Computed values

We ran PBEsol on r2SCAN geometries on Co diffusion by exchange with a vacancy in N1 Ti1 (Fm-3m, No. 225) (substitutional on the Ti site, paired with V_Ti) (remark: not checked against measurements) and found that its binding energy of the solute–vacancy pair (positive values mean binding) is 0.05 eV.
When Cu diffusion by exchange with a vacancy in Si2 W1 (I4/mmm, No. 139) (substitutional on the W site, paired with V_W) is calculated with PBEsol on r2SCAN geometries (remark: not checked against measurements; may not be converged with the cell's size), the binding energy of the solute–vacancy pair (positive values mean binding) is 0.31 eV.
We ran RPBE on r2SCAN geometries on Ru diffusion by exchange with a vacancy in N1 Nb1 (P-6m2, No. 187) (substitutional on the N site, paired with V_N) (remark: not checked against measurements; may not be converged with the cell's size) and found that its binding energy of the solute–vacancy pair (positive values mean binding) is 1.77 eV.
We ran PBEsol on r2SCAN geometries on Al migration by the vacancy mechanism in CoSi2 (Fm-3m) (on Si's site, paired with a vacancy of Si) (remark: not checked against measurements; a structure wasn't relaxed in its final electronic state) and found that its binding energy of the solute–vacancy pair (positive values mean binding) is 0.13 eV.